DFT results

RPBE run on AsSbSTe2, nanosheet, +0.8% in-plane biaxial strain (remark: doubtful) finished: electron affinity = 4.8 eV
r2SCAN run on AlGaMgO4 in R3m, at 6 GPa finished: mean electron mass = 0.35 electron masses
RPBE run on TiTaO4 in I-4m2, at 12 GPa finished: theoretical band gap = 0.0 eV
PBEsol run on IrPd2Au3 in C2/m, under biaxial strain of -1.6% in the (100) plane finished: density of states within about 0.2 eV of the Fermi level = 0.889 states/eV per atom, energy relative to the unstrained cell = 6.943 meV/atom, mean in-plane stress, positive in tension = -4.276 GPa